Calculated properties

LC-ωPBE-D3(BJ)/SMD//B3LYP-D4 run on the aqueous cleavage of the Si-Si bond of SiH2F-SiH3 (a cluster model of silicon) by water (helped by NH3), 3 further explicit waters, etchant at 1 mol/L, associative path (remark: this method missed its lab check; in ωB97M-V/SMD it lies below a neighboring minimum, so is no barrier from that side) finished: ΔG‡ for H transfer via TS3 measured from the separated reactants at 25 °C = 39.4 kJ mol⁻¹
r2SCAN run on w-AlN, O_N–Zn_Al, net charge 0 e (remark: such values missed their lab check) finished: average initial-state N 1s core-level shift (CLS, binding-energy scale) from pristine bulk for 2 atoms in the shell 2.5 Å from the defect center, lower in value of the shell's 2 environments = -0.28 eV, initial-state N 1s core-level binding energy shift relative to the pristine crystal for an atom 2.5 Å from the defect center (higher value of 2 inequivalent site types at that distance) = -0.18 eV, initial-state N 1s core-level binding-energy shift relative to the perfect crystal, averaged over 2 atoms 3.6 Å from the defect center = 0.15 eV, initial-state N 1s core-level binding-energy shift relative to the perfect crystal, averaged over 2 atoms 3.9 Å from the defect center = 0.11 eV
HSE06 run on Al7BN8 [Cm], Pb_Al center, ordered alloy, 4b site with 4 N nearest neighbors at an average distance of 1.90 Å, chemical potentials set to those of the pure elements (remark: not checked against measurements) finished: E_form (E_F at midgap) = 6.37 eV, favoured charge state with the Fermi energy at the middle of the band gap = 1 e, formation energy at the VBM for charge state +1 = 3.85 eV, formation energy at the VBM for charge state 0 = 7.04 eV, formation energy at the VBM for charge state -1 = 10.47 eV, formation energy at the VBM for charge state -3 = 20.39 eV
r2SCAN on HSE06 geometries run on baddeleyite-type HfO2, F_O–Lu_Hf, charge +1, spin 1/2, on the O site with 3 Hf at a mean 2.08 Å, about C1 symmetry, nucleus: O with 2 Hf at 2.13 to 2.15 Å and 1 Lu at 2.38 Å, with the most spin (remark: in a test radical the isotropic part was over 25% off the all-electron value) finished: isotropic ¹⁷O HFCC = -75.7 MHz, ¹⁷O anisotropic hfi parameter (A∥ − a)/2 = -93.0 MHz
r2SCAN+rVV10 with HSE06 band edges run on BiSbTe3 [P2/m], Gd_Sb center, atomically ordered alloy (remark: this method missed its lab check) finished: only stable charge state q = 0.00 e
RPBE-D3//r2SCAN+rVV10 run on GaEt3 adsorbed on fluorinated bixbyite Y2O3(111), with 3.1 bridging F per nm², coverage 0.52 per nm², intact (remark: not checked against measurements) finished: adsorption energy E_ads (negative = exothermic) = -1.44 eV
PBEsol run on single Au adatom on monolayer h-BN under 1.5% of biaxial tension (remark: the same calculation in r2SCAN+rVV10 missed its lab check on metal adatoms) finished: energy of adsorption from the free atom (negative for stable adsorption) = -0.444 eV
r2SCAN molecular dynamics run on rearranged form of fluorinated β-Ga2O3(010), with terminal F and bridging F, recoil ejection of O from the surface, kick 50° from the outward normal at a random open azimuth to the O atom with 3 O-Ga bonds to the surface, 1.75 Å below the highest atom, 1.37 nm² cell at 0 K, single trajectory after a 12.45 eV recoil finished: PE gain (t = 6.87 fs) = 2.92 eV, PE gain (t = 14.79 fs) = 7.67 eV, PE gain (t = 25.26 fs) = 8.12 eV, PE gain (t = 36.03 fs) = 9.09 eV, PE gain (t = 48.69 fs) = 10.41 eV, PE gain (t = 66.17 fs) = 10.35 eV
DD-r2SCAN run on InGaZnO4 [P2/m], Mg_Zn–Vac_In, cation-ordered model, 6-fold O-coordinated In site, mean neighbour distance 2.19 Å, spin moment 1 μB at charge -2 and 0 μB at charge -3 (remark: the same atoms are lower as another defect; the pair isn't bound at some charges; such values missed their lab check) finished: photoluminescence linewidth at 0 K for recombination of a valence-band hole with the defect in charge state -3 = 0.50 eV
optB86b-vdW on r2SCAN geometries run on Mo2C [Pbcn], Os diffusion by exchange with a vacancy, Mo-site substitution plus Mo vacancy, a < c < b cell convention (remark: not checked against measurements; activation energies built on it missed their lab check) finished: migration energy in the (010) plane = 2.75 eV, upper bound on the migration barrier for three-dimensional diffusion = 2.89 eV, energy of the highest solute–vacancy exchange transition state above the lowest-energy solute–vacancy pair = 2.48 eV
LDA run on HfO2 (polar orthorhombic, No. 29) doped with Si and Sn on 6.25% and 6.25% of the cation sites respectively, zero stress, one Hf28Si2Sn2O64 special quasirandom structure (SQS) (remark: not checked against measurements; the polar phase is strongly distorted; uncertain, as one strain is very soft) finished: Hill bulk modulus, B_H = 180 GPa, shear modulus (Voigt–Reuss–Hill average) = 75 GPa
HSE06 on r2SCAN geometries run on amorphous gallium zinc oxide with an atomic Ga:Zn ratio of 5:1, Ga atom (bonded to 4 O at 1.83 to 1.90 Å), melt-quench model no. 4, without defects (remark: such values missed their lab check; a learned potential made the glass) finished: gallium-71 quadrupolar coupling C_Q = 27.8 MHz